Computed values

- MoO3-II: DFT (PBEsol) refractive index √ε∞ (PBEsol) 2.34, energy of the lowest phonon connecting the band edges 11.2 meV; vs observed: MoO3 (Pnma): refractive index 2.3
- MoWO6 (space group Pm): DFT (PBEsol) refractive index √ε∞ (PBEsol) 2.37, energy of the lowest phonon connecting the band edges 10.2 meV